Computed values

Compound  Space group  Case  Method  Remark  Result
tetragonal SrCuO2(101) surface  -  top layer half a layer of O, then SrCuO  r2SCAN meta-GGA  -  work function 4.58 eV
Hg3GeO4  P1  -  r2SCAN+rVV10  -  formation energy -0.88 eV/atom
BaPd2O3(101) surface  I41/amd  top layer half a layer of Pd, then BaO, from the bulk band edges  r2SCAN meta-GGA  -  ionization energy 3.30 eV
4H-silicon carbide  -  Li at the Si position (Li_Si), under growth conditions most conducive to the defect, on the 2a site at (0, 0, 0)  r2SCAN with HSE06 band edges  further charges may be stable  formation energy with Fermi level at valence band top (charge 0) 5.05 eV; formation energy with Fermi level at valence band top (charge -1) 6.35 eV; formation energy with Fermi level at valence band top (charge -2) 8.11 eV; formation energy with Fermi level at valence band top (charge -3) 10.32 eV
SrGeTeO6  P312  Li at the Sr position (Li_Sr)  r2SCAN with HSE06 band edges  further charges may be stable  unpaired electrons (charge +1) 0.00; unpaired electrons (charge 0) 1; unpaired electrons (charge -1) 0.00
K3SbSe3  P213  (100) surface, ending in Se over 2 K  r2SCAN+rVV10  -  surface energy 0.31 J/m2
ZrSiO4  I41/amd  F on O's site next to La on Zr's site  HSE06 hybrid DFT  -  metastable transition level above valence band (0/-1) 6.05 eV; metastable transition level below conduction band (0/-1) 0.40 eV
AgIn5Te8  P-42m  (103) surface, ending in 2 Te over In, from the bulk band edges  HSE06 hybrid DFT  -  ionization energy 5.68 eV
LiTiF5  C2/c  F vacancy defect (Vac_F), Wyckoff site 8f, x = 0.03, y = 0.26, z = 0.46  r2SCAN with HSE06 band edges  further charges may be stable; Its formation energy is below zero at every Fermi level, so either the crystal takes up this defect in bulk, or a competing phase that would limit it isn't listed  zero phonon line (hole capture at charge 0) 3.75 eV; relaxation energy (hole capture at charge 0) 1.62 eV; mean phonon energy (hole capture at charge 0) 73 meV; lower bound on the Huang Rhys factor (hole capture at charge 0) 22.3; classical barrier to nonradiative capture (hole capture at charge 0) 0.70 eV; emission peak if radiative (hole capture at charge 0) 2.13 eV
La0.5Mg0.5CoGe  P4/nmm  random alloy  r2SCAN meta-GGA  -  formation energy -0.36 eV/atom
o-hafnia  Pca21  Mo at the Hf position (Mo_Hf)  HSE06 hybrid DFT  -  emission width at 300 K (electron capture at charge +1) 0.71 eV
CuGa2AsS2  I-4m2  C at the As position (C_As), at the chemical potential limit most favorable to the defect  r2SCAN with HSE06 band edges  -  formation energy with Fermi level at valence band top (charge 0) 1.66 eV; formation energy with Fermi level at valence band top (charge -1) 1.74 eV
tungsten(VI) oxide  P-421m  Ni at the W position (Ni_W)  HSE06 hybrid DFT  The perfect crystal gains by a distortion that a defect or a carrier set off in another calculation, so it is probably unstable at 0 K, and these numbers are for the undistorted form  transition level above valence band (-2/-4) 1.27 eV; transition level below conduction band (-2/-4) 1.21 eV
hexagonal dysprosia  -  Mg at the Dy position (Mg_Dy)  DD-RSH-CAM  4f levels left out  transition level above valence band (+1/0) 1.42 eV; transition level below conduction band (+1/0) 5.53 eV; transition level above valence band (0/-1) 1.74 eV; transition level below conduction band (0/-1) 5.21 eV
CaSeO4  I41/a  interstitial Li  r2SCAN with HSE06 band edges  further charges may be stable  emission width at 300 K (hole capture at charge 0) 0.91 eV
yavapaiite-type BaGe(PO4)2  C2/m  F on O's site, site 4i at 0.32 0 0.88, in the growth that favours it most  r2SCAN with HSE06 band edges  -  formation energy with Fermi level at valence band top (charge +1) -2.63 eV; formation energy with Fermi level at valence band top (charge 0) 2.38 eV; formation energy with Fermi level at valence band top (charge -1) 5.93 eV
Tl2Au2P2Se6  C2/m  (010) surface, ending in 2 Se (out of AuSe2) over Au (out of AuSe2) and Tl2P2Se2  r2SCAN+rVV10  -  outer atoms move out from slab middle (Se) -0.03 Å
ordered Mg0.75Hg0.25Se  P-43m  Li at the Mg position (Li_Mg)  r2SCAN+rVV10 with HSE06 band edges  -  zero phonon line (electron capture at charge 0) 1.69 eV; relaxation energy (electron capture at charge 0) 0.61 eV; mean phonon energy (electron capture at charge 0) 25 meV; lower bound on the Huang Rhys factor (electron capture at charge 0) 24.8; classical barrier to nonradiative capture (electron capture at charge 0) 0.48 eV; emission peak if radiative (electron capture at charge 0) 1.08 eV
marcasite FeTe2  Pnnm  (100) surface, ending in half a plane of Fe over Te, from the bulk band edges  HSE06 hybrid DFT  -  ionization energy 4.52 eV
YFe2Si2  I4/mmm  (001) surface, ending in Si over 2 Fe  r2SCAN meta-GGA  -  work function 4.60 eV
famatinite (Cu3SbS4)  -  neutral Cu vacancy defect (Vac_Cu), under Cu-rich growth conditions, 2a site at x = 0, y = 0, z = 0  r2SCAN meta-GGA  -  formation energy 0.66 eV
LaNiSb2(101) surface  P4/nmm  top layer Sb, then NiSb  r2SCAN meta-GGA  -  work function 4.35 eV
BaSr4Au2O8  I4/mmm  native O interstitial (O_i), at the chemical potential limit most favorable to the defect  r2SCAN with HSE06 band edges  -  formation energy with Fermi level in mid gap 1.22 eV
MgBeSe2  I-42d  Mn at the Mg position (Mn_Mg)  r2SCAN with HSE06 band edges  Its formation energy is below zero at every Fermi level, so either the crystal takes up this defect in bulk, or a competing phase that would limit it isn't listed  emission width at 300 K (electron capture at charge +1) 0.33 eV
AgCuPO4(001) surface  Pbca  top layer Ag, then O  r2SCAN meta-GGA  -  moment within spheres of topmost atoms (Cu) 0.68 μB
2H-tungsten diselenide  -  interstitial Li (Li_i), at the chemical potential limit most favorable to the defect  r2SCAN+rVV10 with HSE06 band edges  -  formation energy with Fermi level at valence band top (charge +1) 0.31 eV; formation energy with Fermi level at valence band top (charge 0) 1.75 eV
scheelite-type barium molybdate  I41/a  Nb at the Mo position (Nb_Mo)  HSE06 hybrid DFT  -  transition level above valence band (+2/+1) 0.88 eV; transition level below conduction band (+2/+1) 4.71 eV; transition level above valence band (+1/-1) 1.62 eV; transition level below conduction band (+1/-1) 3.97 eV
β-platinum dioxide  Pnnm  interstitial H (H_i), in equilibrium with the competing phases the host would decompose into  r2SCAN with HSE06 band edges  further charges may be stable  formation energy with Fermi level at valence band top (charge +1) -0.50 eV
CuAl0.375Ga0.625Se2  I-42d  random alloy  r2SCAN meta-GGA  -  volume 21.7 Å³/atom
CdZnSe (Cd content 25.7%)  F-43m  random alloy  r2SCAN+rVV10  -  mean nearest neighbour distances (Cd–Se) 2.62 Å; mean nearest neighbour distances (Zn–Se) 2.45 Å
cubic BTO(100) surface  Pm-3m  top layer half a layer of TiO2, then BaO  r2SCAN meta-GGA  -  outer atoms move out from slab middle (Ti) 0.03 Å
wurtzite beryllium selenide  -  Br at the Se position (Br_Se), at the chemical potential limit most favorable to the defect  r2SCAN with HSE06 band edges  -  formation energy with Fermi level at valence band top (charge +1) -0.70 eV; formation energy with Fermi level at valence band top (charge 0) 2.74 eV; formation energy with Fermi level at valence band top (charge -1) 5.41 eV